Computed values

## strontium lead titanium oxide SrPbTi$_2$O$_6$ in I$\bar{4}$2m
SevenNet-0 (machine-learned potential) results
remark: doubtful: the cell and its end members may not have kept one structure
mixing enthalpy with respect to I4/mcm SrTiO$_3$ and I4/mcm PbTiO$_3$: 0.311 meV/atom